Simulation summary

According to PBE0-D3(BJ)//ωB97X-D3(BJ), the gas-phase abstraction TiCpCl3 + CH3 → TiCpCl2 + CH3Cl (remark: the same calculation in ωB97M-V missed its lab check on transition metals' reaction enthalpies) has a reaction enthalpy at 298 K of -9.0 kJ/mol. At the CCSD(T)//PBE0-D3(BJ) level, the gas-phase reaction NbH3Cp2 → NbH3Cp + Cp (remark: not checked against measurements) shows a reaction enthalpy at 298 K of 485.0 kJ/mol. At the PBE0-D3(BJ)//ωB97X-D3(BJ) level, the gas-phase reaction CoCp(CO) + cyclo[NHSiH2NHSiH2] → CoH(cyclo[NSiH2NHSiH2])Cp(CO) (second reactant: a molecular model of a silazane ring of two Si; surface modeled: silicon nitride) (remark: not checked against measurements; a structure keeps a stray imaginary mode) shows a reaction enthalpy at 298 K of 47.9 kJ/mol. According to CCSD(T)//PBE0-D3(BJ), the gas-phase reaction Al(CH3CH(CH2)CH3)2Br → Al(CH3CH(CH2)CH3)(CH3CHCH2)Br + CH3 (remark: not checked against measurements) has a reaction enthalpy at 298 K of 325.6 kJ/mol.